Formula  Case  Theory  Remark  Integral reaction energy at this coverage, averaged from zero coverage [eV]
initially bare ZrN(100), after replacing 2.4 N per nm² by 3 Cl each  reaction N(surface) + 3/2 Cl2(g) → 3 Cl(surface) + 1/2 N2(g), 0.84 nm² cell  rev-vdW-DF2//r2SCAN+rVV10  not checked against measurements  -5.57
C54-type TiSi₂(001), clean and reconstructed, after Br adsorption at 0.6 nm⁻²  reaction Br(g) → Br(surface), 1.57 nm² surface cell  RPBE//r2SCAN+rVV10  not checked against measurements; a rebuilt layer, which a real surface needn't reach  -2.76